Simulation summary

rhombohedral CuNi4ScSn5Ti4 [R3m, #160], temperature: 300 by r2SCAN => c-axis lattice thermal conductivity at room temperature from the Boltzmann transport equation with r2SCAN 9.93 W m⁻¹ K⁻¹, increase in κ_L from natural abundance to isotopically pure at room temperature in r2SCAN 3.3 %
trigonal AlB8O3Sc6 [P-3m1, #164] by r2SCAN => density ρ 3.95 g cm⁻³, energy relative to competing phases 123 meV/atom, energy of cohesion 6.33 eV atom⁻¹, total DOS at the Fermi energy 0.22 per eV per atom
Si2ON2 [Cmc21], temperature: 300, grain: 20 by r2SCAN => r2SCAN-BTE phonon thermal conductivity at room temperature, maximised over all directions 98.87 W m⁻¹ K⁻¹, direction-averaged phonon thermal conductivity of the isotopically pure crystal at room temperature from the Boltzmann transport equation with r2SCAN 90.23 W m⁻¹ K⁻¹, Γ_4ph/Γ_total of heat-carrying phonons at room temperature (r2SCAN, BTE) 5.8 %, phonon mean free path at 50% cumulative lattice thermal conductivity at room temperature (BTE, r2SCAN) 218.6 nm, a-axis lattice thermal conductivity at room temperature (r2SCAN, phonon BTE) 73.01 W m⁻¹ K⁻¹, lattice contribution to the thermal conductivity along b at room temperature (Boltzmann transport, r2SCAN meta-GGA) 94.56 W m⁻¹ K⁻¹
tetragonal OTcTi3 [P4/nmm, #129] by PBEsol => total magnetic moment per atom 0.00 Bohr magnetons per atom
rhombohedral B4CScZr2 [R-3m, #166] by r2SCAN => atomic volume 10.9 A^3/atom
orthorhombic Al2CdN4Sn [Pmn21, #31] by r2SCAN+rVV10 => elastic shear modulus 82 GPa, Young's modulus 213 GPa
cubic beryllium nitride [Ia-3, #206] by r2SCAN => total magnetic moment per atom 0.00 Bohr magnetons per atom
Gd3O3N [R3m], temperature: 300 by Boltzmann equation in r2SCAN => mean relative spectral width of the phonon modes at room temperature from Boltzmann transport theory at the r²SCAN level 2.71 %, wave-like tunneling fraction of the lattice thermal conductivity at room temperature from the Boltzmann transport equation with r2SCAN 6.26 %